DFT results

1. BaRhSF [P4/nmm]: PBE ΔEf -1.92 eV/atom
2. KAcFe2O6 [Fm-3m]: r²SCAN+U ΔEf -2.11 eV/atom
3. CsTcO(OH)F2 [Pnma]: HSE06 ΔEf -2.02 eV/atom
4. Mg2TaN3 [C2/m]: HSE06 ΔEf -1.18 eV/atom
5. SrMnP [P4/nmm]: r²SCAN+rVV10 ΔEf -0.90 eV/atom
6. La2Ag2Zn [P4/mbm]: r2SCAN ΔEf -0.22 eV/atom
7. NaMo2O4 [C2/m]: r²SCAN+rVV10 ΔEf -2.08 eV/atom
8. dicesium chromium tetrachloride (Cs2CrCl4) [Cmce]: r²SCAN+U+rVV10 ΔEf -1.95 eV/atom
9. BaZnSb [P-62m]: r2SCAN ΔEf -0.63 eV/atom
10. PtI3Cl [P-1]: r²SCAN+rVV10 ΔEf -0.28 eV/atom
11. Ba3SrCuO5 [Pmmn]: r2SCAN ΔEf -2.44 eV/atom
12. EuRh5InAs2 [P4/mmm]: PBE ΔEf -0.58 eV/atom
13. BaCr2O4 [Fd-3m]: PBE ΔEf -2.03 eV/atom
14. KNa2P [Fm-3m]: r2SCAN ΔEf -0.42 eV/atom
15. ferrous phosphite (FeHPO3) [Cmc21]: r²SCAN+U ΔEf -1.75 eV/atom
16. Ba2NiSnO6 [Fm-3m]: r2SCAN ΔEf -2.03 eV/atom
17. TeO2F2 [R-3c]: r2SCAN ΔEf -1.50 eV/atom
18. Ba2LaBiO6 [P21/c]: PBE ΔEf -2.37 eV/atom
19. LuCuTe2 [P3m1]: vdW-DF-cx ΔEf -0.78 eV/atom
20. KGaGe [P63/mmc]: r²SCAN+rVV10 ΔEf -0.28 eV/atom
21. Mg4Ti4B6O5 [R-3m]: PBE ΔEf -1.89 eV/atom
22. LiLu [Pm-3m]: r2SCAN ΔEf 0.20 eV/atom
23. low-cristobalite aluminium orthophosphate: PBE ΔEf -2.63 eV/atom; vs experiment: AlPO4 (phase not stated): formation enthalpy -1733.8 kJ/mol (single crystal, 298 K)
24. dicesium pentafluoroaluminate (Cs2AlF5) [P4/mmm]: PBEsol ΔEf -3.25 eV/atom